Computed values

NpTe (Pm-3m)
functional: PBEsol+SOC
magnetic moment: 2.19 μ_B/atom

D88 Si3Ti5, copper-for-silicon substitution (Cu_{Si}), 16.7% Cu substitution
functional: PBEsol
average DOS within approximately ±0.4 eV of the Fermi level: 0.825 states/eV per atom

B2GeTa5 (I4/mcm)
functional: HSEsol
average DOS within approximately ±0.4 eV of the Fermi level: 0.256 states/eV per atom

Mg2FeGa3 (P63/mmc), (10-10) surface, 13.5 Å film
functional: r2SCAN
remark: doubtful
electron spin polarization in an energy window around E_F: -30.67 %

AuNiSn6 (C2/m)
functional: HSEsol
average DOS within approximately ±0.4 eV of the Fermi level: 0.421 states/eV per atom

Cd2MgSe3 (P-3m1), (10-10) slab, t_film = 3.4 Å
functional: HSE06
⟨d_NN⟩: 2.526 Å
slab thickness between the outermost nuclei: 3.059 Å
minimum interatomic distance: 2.455 Å

Al2InS8Sr2V (P-42m)
functional: r2SCAN
remark: doubtful
CBM effective mass: 3.72 m_e

AgGa5Mg4 (P4/mmm), (1 1 0) slab, t_film = 8.5 Å
functional: PBEsol
E_vac − E_F: 3.98 eV